Simulation summary

monoclinic Ti₃VSi₃Ge (Pm, monoclinic)
functional: GGA-PBEsol
average DOS within approximately ±0.2 eV of the Fermi level: 0.623 states/eV per atom